DFT results

With r2SCAN+SOC, we obtain for the neutral Mg vacancy in Ga2Mg (space group Fd-3m, #227) (48-atom cell) (remark: doubtful) a DOS near EF (about ±0.4 eV) of 0.411 states/eV per atom. Calculations on a (101) film of LaYAu4 (about 10 Å thick) with DFT-PBEsol yield a work function Φ of 4.34 eV. Calculations on the (1 0 0) facet of Ag3AsS4 (silver thioarsenate) (space group Pmn2_1, #31) (3.9 Å film) with DFT-PBEsol yield a VBM depth below vacuum of 5.51 eV. With r2SCAN+rVV10, we obtain for H substituting for O (site 4 of 6) in P2WO8 (space group P-1) (1 in 32) a cell length a of 5.200 Å, a unit cell dimension b of 6.893 Å, a unit-cell parameter c of 8.135 Å, an average nearest-neighbor distance at the 2-coordinate dopant site of 1.736 Å and a lattice volume change on a per-atom basis of 1.084 %. Calculations on In on the Ta site in Pd2Ta (space group Immm, #71) (1 in 9) with DFT-r2SCAN yield a substitution energy of 0.39 eV. Calculations on the (0 1 0) facet of Mg5O6V (space group C2/m, #12) (13.4 Å film) with HSEsol yield a maximum local spin moment of 2.624 μ_B. With r2SCAN+D3(BJ)-ATM, we obtain for an isolated sheet of GeInS3 (space group P-31m, #162) (4 layers) an E_vac − E_CBM of 4.76 eV. With DFT-r2SCAN, we obtain for Zn on the Mn site in AlB2-type manganese diboride (1 in 8) a DOS near EF (about ±0.4 eV) of 0.169 states/eV per atom, a degree of spin polarisation around EF of -4.87 %, a total spin magnetic moment of the cell of 4.539 μ_B and a maximum local spin moment of 3.338 μ_B. With GAM, we obtain for a neutral Ni-on-Te antisite (5-fold site) in Ni6AlTe2 (space group Cm) (36-atom cell, from the pure elements) (remark: doubtful: it includes the strain energy of another functional's geometry) a formation enthalpy of 2.35 eV. With DFT-HSE06, we obtain for SScSe (space group P-1, #2) a cell length a of 3.890 Å, a unit cell dimension b of 5.161 Å, a unit-cell parameter c of 6.971 Å, a mass density of 4.032 g cm⁻³, an average nearest-neighbor distance of 2.475 Å and a minimum atomic pair distance r_min of 2.378 Å. Calculations on Ti2CSb (space group P63/mmc) with DFT-PBEsol yield a DOS near EF (about ±0.2 eV) of 0.666 states/eV per atom. Calculations on K2SrZn2Se2S2 (space group Cm) with DFT-PBEsol yield an E_f of -1.21 eV per atom. Calculations on the (110) surface of CoV (space group Pm-3m) (10.1 Å film) with optB88-vdW (remark: doubtful: it includes the strain energy of another functional's geometry) yield a surface energy γ of 2.49 J/m². With HSE06+D3(BJ), we obtain for an isolated sheet of Se4SnTa (space group C2/m, #12) (3 layers) a computed band gap Eg of 0.00 eV. With r2SCAN+D3(BJ), we obtain for an isolated sheet of ordered Hf0.5Ti0.5S0.5Se1.5 (space group C2/m, #12) (2 layers) an average nearest-neighbor distance of 2.522 Å, a distance between the outermost atomic planes of 9.358 Å and an average layer-to-layer distance of 6.131 Å. With TM, we obtain for a neutral I self-interstitial in I6InSr2Tl (space group R3, #146) (30-atom cell) a total spin magnetic moment of the cell of 0.990 μ_B and a maximum local spin moment of 0.294 μ_B. With DFT-r2SCAN, we obtain for Y8SbB18 (space group R3m) (middle pair) (remark: doubtful) a pair interaction energy (negative = attractive) of 0.597 eV. With HSE12s, we obtain for the (100) surface of YTe2 (space group P4/nmm) (11.0 Å film) a work function Φ of 5.68 eV. With DFT-HSE06, we obtain for the (0 1 0) facet of ZnSe (zinc(II) selenide) (space group Pmmn, #59) (12.3 Å film) a computed band gap Eg of 2.63 eV. Experimentally, bulk ZnSe (zincblende, F-43m) has a band gap of 2.67 eV. With SOGGA, we obtain for Cl3HMn (space group P-1, #2) (remark: not the ground state; doubtful: it includes the strain energy of another functional's geometry) an E_f of -0.82 eV per atom. Calculations on the (100) surface of Ag5Cu3 (space group I4mm) (3.9 Å film) with r2SCAN+SOC (remark: doubtful: it includes the strain energy of another functional's geometry) yield a surface energy γ of 1.17 J/m². With HSEsol+SOC, we obtain for the (11-20) surface of MoRuGe (space group P-6m2) (6.3 Å film) a computed band gap Eg of 0.00 eV. With HSEsol, we obtain for the (100) surface of CaCoMnGe2 (space group I-4m2) (3.9 Å film) (remark: doubtful) a work function Φ of 3.52 eV. Calculations on V8Cr (space group I4/mmm) with SevenNet-l3i5 (machine-learned potential) yield an E_f of -0.04 eV per atom. With SCAN+rVV10, we obtain for the (1 0 1) facet of GeTi2 (space group I4/mcm, #140) (11.7 Å film) (remark: doubtful: it includes the strain energy of another functional's geometry) a surface energy γ of 2.22 J/m². With DFT-r2SCAN, we obtain for the (1 0 0) facet of CdTe3Zn2 (space group Cmc2_1, #36) (13.1 Å film) a surface energy γ of 0.26 J/m². With PET-OMat-S+D3(BJ) (machine-learned potential), we obtain for an isolated sheet of GaInSSe2 (space group R3m, #160) (3 layers) a cleavage energy of 0.43 J/m². Calculations on the (1 0 0) facet of In3TiZr4 (space group I4/mmm, #139) (6.5 Å film) with DFT-r2SCAN yield a surface energy γ of 1.52 J/m². Calculations on Cu3Au5In (space group Cm) with DFT-r2SCAN yield a DOS near EF (about ±0.4 eV) of 0.275 states/eV per atom. Calculations on the neutral S vacancy (site 1 of 4) in Ca2GeS4 (space group P2_1, #4) (28-atom cell, from the pure elements) with r2SCAN+D3(BJ) yield a formation enthalpy of 2.25 eV. With DFT-r2SCAN, we obtain for the neutral Hf vacancy (site 2 of 3) in Ga6Hf5 (space group Cmmm, #65) (44-atom cell) a mean outward displacement of first-shell atoms from the defect site of -0.105 Å and a largest atomic shift in the host crystal of 0.135 Å. Calculations on Cr4Mo3 (space group I4/mmm, #139) with DFT-r2SCAN yield a DOS near EF (about ±0.2 eV) of 0.652 states/eV per atom.